Computed values

compound; space group; case; method; remark; net moment [μB per atom]
(0001)-oriented Co3V surface; P6_3/mmc, #194; 6.0 Å slab; DFT (r2SCAN); doubtful; 0.60
(010)-oriented Fe3B4 surface; Immm, #71; 4.4 Å slab; DFT-PBEsol; -; 0.63
(010)-oriented Ir5Fe surface; Cm, #8; 4.1 Å slab; DFT-PBEsol; -; 0.47
UPTe; I4/mmm; (100) surface, 6.0 Å film; hybrid DFT (HSE06); -; 0.64